Calculated properties

CF4 adsorbed on the Co(0001) surface
functional: RPBE//rev-vdW-DF2
remark: the same calculation in rev-vdW-DF2 missed its lab check
energy of adsorption (negative = exothermic): 0.06 eV
formation energy w.r.t. HF(g) + CH4(g) + H2(g): 3.03 eV

dimethylaluminum chloride on clean GaP(110), associative (non-dissociative) adsorption at 0.80 nm⁻²
functional: ωB97M-V//r²SCAN+rVV10
remark: the same calculation in r2SCAN+rVV10 missed its lab check; counts from the monomer, though the vapour can be largely dimers
adsorption energy, defined as E(adsorbate/surface) − E(surface) − E(free adsorbate): -1.80 eV